Q: What does r2SCANh give for Ag1 Bi2 Br3 O2 (space group Imm2, No. 44)?
A: The magnetization M is 0.00 μB/atom.

Q: What does anisotropic Eliashberg theory in PBEsol give for rocksalt titanium nitride (space group Fm-3m, No. 225)?
A: The Tc (aniso. Eliashberg) is 9.1 K.
Experimentally, it has a superconducting temperature of 5 K.

Q: What does DFT (PBE) give for Cr2 Pt1 Zn1 (space group P4/mmm, No. 123)?
A: The volume is 14.1 Å^3/atom.

Task: estimate the hybrid DFT (HSE06) result for alpha-germanium telluride.
Answer: computed minimum direct energy gap 0.98 eV

Task: estimate the DFT (r2SCAN) result for manganese oxyhydroxide (space group Pnma, No. 62).
Answer: enthalpy of formation -1.70 eV per atom
As measured, MnO(OH) (monoclinic, P21/c) has a formation enthalpy of -577 kJ/mol (298 K).

Task: estimate the DFT (r2SCAN) result for B1 Li1 O3 Pb1 (space group P-1, No. 2).
Answer: magnetization M 0.00 μB/atom

Task: estimate the DFT (r2SCAN) result for CaYReH6 (space group F-43m).
Answer: volume 10.2 Å^3/atom

Task: estimate the DFT (r2SCAN) result for magnesium cobalt hydride (space group I4mm, No. 107).
Answer: enthalpy of formation -0.29 eV per atom
In experiments on Mg2CoH5 (P4/nmm), the formation enthalpy is -215 kJ/mol.

Q: What does DFT (r2SCAN) give for Co1 Hg1 Mn2 Se4 (space group Pmn2_1, No. 31)?
A: The enthalpy of formation is -0.60 eV per atom.

Task: estimate the hybrid DFT (HSE06) result for Hg1 Mg1 O2 (space group R-3m, No. 166).
Answer: computed minimum direct energy gap 3.68 eV

Q: What does DFT (r2SCAN) give for Bi1 Fe1 K1 O6 Sb1 (space group R3, No. 146)?
A: The theoretical density is 6.86 g/cc and the cohesive energy is 4.31 eV per atom.

Q: What does r2SCAN+rVV10 give for Br6 Cd1 Hf1 (space group P-31c, No. 163)?
A: The enthalpy of formation is -1.38 eV per atom.